Crystal; Symmetry; Case; Method; Electron affinity [eV]
SrAl₂Ge₂O₈; P3̄, trigonal; (112̄0) slab, 8.0 Å thick film; PBEsol; 4.09